Computed values

When Ni on a lattice site in diamond cubic silicon (charge -1, spin 1/2, about Cs symmetry, nucleus: Si with 4 Si at 2.36 Å, 5.98 Å from the atom with the most spin, mean of 2 alike) is calculated with HSE06 hybrid DFT (remark: not the lowest state that a search found; the ground state is unsure; the isotropic part lacks core polarization), the isotropic ²⁹Si hyperfine coupling a is -20.0 MHz and the axial ²⁹Si hyperfine coupling b (A∥ = a + 2b) is -2.94 MHz.
We ran HSE06 hybrid DFT on Si on C's site next to a vacancy of C in 4H-SiC [P63mc] (4H polytype, charge -1, spin 1/2, on the quasi-cubic site of C and the quasi-cubic site of C, about C1 symmetry, nucleus: Si with 3 C at 1.90 to 1.97 Å, with the most spin) (remark: the isotropic part lacks core polarization) and found that its isotropic ²⁹Si hyperfine coupling a is -391 MHz and its axial ²⁹Si hyperfine coupling b (A∥ = a + 2b) is -29.9 MHz.